Calculated properties

r²SCAN+rVV10 predicts that the reaction Hf(NEtMe)4 → C12H31HfN4* + H* (by C-H scission; Hf(NEtMe)4 = tetrakis(ethylmethylamido)hafnium) at a full inhibitor layer of (dimethylamino)trimethylsilane (bound by SiMe3(NMe2) → SiC5H14N* + ½ H2; 2.0 per nm²), less one molecule per cell, on W(110) (clean surface) (1.48 nm² cell) has a Bader charge of the reacting W atom at the transition state of 0.16 e, a Bader charge of the reacting C atom at the transition state of 0.13 e and a Bader charge of the reacting H atom at the transition state of -0.20 e.

r²SCAN+rVV10 gives the reaction O-H* + WF6 → O-WF5* + HF at a full inhibitor layer of bis(dimethylamino)dimethylsilane (bound by SiMe2(NMe2)2 + H* → SiC4H12N* + C2H7N; 2.1 per nm²), less one molecule per cell, on a-SiO$_2$ slab with 4.1 surface OH per nm² (1.45 nm² cell) (remark: one patch of a glass that a learned potential made; the reference layer relaxed to a lower form; the slab has a lower form) a Bader charge of the reacting W atom at the transition state of 3.44 e and a Bader charge of the reacting F atom at the transition state of -0.72 e.

r²SCAN+rVV10 predicts that the etch step COF2(g) → COF (on 1 O) + F (on 1 W) (COF2 breaking its C-F bond) on uncovered monoclinic WO$_3$ (001) (1.08 nm² cell) has a Bader charge of the reacting W atom at the transition state of 3.17 e, a Bader charge of the reacting O atom at the transition state of -1.09 e, a Bader charge of the reacting C atom at the transition state of 2.28 e and a Bader charge of the reacting F atom at the transition state of -0.62 e.